DFT results

Cs2PoCl6 (space group P63mc, #186) by r2SCAN+rVV10 => density 4.01 g/cm³, energy above competing phases -86 meV/atom, cohesive energy 3.02 eV/atom [experiment: Cs2PoCl6 (face-centered cubic, Fm-3m): density = 3.82 g/cm³]
SrPa2O6 (space group Fddd) by r2SCAN meta-GGA => density 8.69 g/cm³, energy above competing phases 5 meV/atom, cohesive energy 7.37 eV/atom
zircon-type CeSiO4 by r2SCAN meta-GGA => density 5.06 g/cm³, cohesive energy 6.68 eV/atom
Ni4PdO5 (space group R-3m, #166) by r2SCAN+U => density 7.28 g/cm³, energy above competing phases 108 meV/atom
Cs2NaCo(CN)6 (space group Fm-3m, #225) by r2SCAN meta-GGA => density 2.61 g/cm³, energy above competing phases 32 meV/atom, cohesive energy 5.34 eV/atom
Si16Sb8As30Te9 (space group P-3, #147) by r2SCAN+rVV10 => density 4.77 g/cm³, energy above competing phases 39 meV/atom, cohesive energy 3.46 eV/atom
TiCuBe (space group Imma) by r2SCAN meta-GGA => density 5.46 g/cm³, energy above competing phases 20 meV/atom, cohesive energy 4.32 eV/atom, states at Fermi level 0.52 per eV per atom
Sr2CoWO6 (space group P21/c, #14) by r2SCAN+U => density 6.83 g/cm³, energy above competing phases -39 meV/atom
Ba2PrNbO6 (space group R-3) by r2SCAN meta-GGA => density 6.25 g/cm³, energy above competing phases -19 meV/atom [experiment: Ba2PrNbO6 (Fm-3m): density = 6.462 g/cm³]
Li2BeTeBr2 (space group P3m1) by r2SCAN meta-GGA => density 3.56 g/cm³, energy above competing phases 37 meV/atom, cohesive energy 3.26 eV/atom
CaAg2GeS4 (space group Pmn21, #31) by r2SCAN meta-GGA => density 3.94 g/cm³, energy above competing phases 43 meV/atom, cohesive energy 3.75 eV/atom
LiEuAs (space group Pnma, #62) by r2SCAN+rVV10 => density 6.02 g/cm³, energy above competing phases -50 meV/atom, cohesive energy 3.58 eV/atom, states at Fermi level 0.16 per eV per atom
Si5N2S3Cl10 (space group P1) by r2SCAN+D4 => density 1.98 g/cm³, energy above competing phases 72 meV/atom
SrLaCl3 (space group Cmmm, #65) by r2SCAN meta-GGA => density 3.48 g/cm³, cohesive energy 4.16 eV/atom
YPt2 (space group Fd-3m) by r2SCAN meta-GGA => density 14.23 g/cm³, cohesive energy 6.33 eV/atom, states at Fermi level 0.453 per eV per atom
PaU2B3N3 (space group Cmcm, #63) by r2SCAN meta-GGA => density 12.03 g/cm³, energy above competing phases 23 meV/atom, cohesive energy 6.84 eV/atom, states at Fermi level 0.47 per eV per atom
Fe2ScO6 (space group P-31m, #162) by DFT (PBE) => density 4.55 g/cm³, cohesive energy 5.45 eV/atom
Mn2Co3NiGe2 (space group P-4m2) by r2SCAN meta-GGA => density 8.67 g/cm³, energy above competing phases -17 meV/atom, cohesive energy 4.43 eV/atom, states at Fermi level 0.20 per eV per atom
Lu4Cu3ZnO12 (space group Pm, #6) by r2SCAN meta-GGA => density 8.18 g/cm³, energy above competing phases 89 meV/atom, cohesive energy 5.50 eV/atom, states at Fermi level 0.08 per eV per atom
FeTi2S5 (space group Cmcm) by DFT (PBEsol) => density 3.42 g/cm³, states at Fermi level 0.46 per eV per atom
K2CrSe2 (space group Immm, #71) by DFT (PBE) => density 3.31 g/cm³, energy above competing phases 77 meV/atom, cohesive energy 3.04 eV/atom
La2TeF4 (space group R-3m) by r2SCAN+U => density 6.31 g/cm³
Sc2Zr3AgSb3 (space group P63/mcm) by DFT (PBE) => density 7.10 g/cm³, energy above competing phases 59 meV/atom, cohesive energy 4.80 eV/atom, states at Fermi level 0.81 per eV per atom
TlMnO2(OH)·H2O (space group C2, #5) by r2SCAN+U+rVV10 => density 5.26 g/cm³, energy above competing phases 59 meV/atom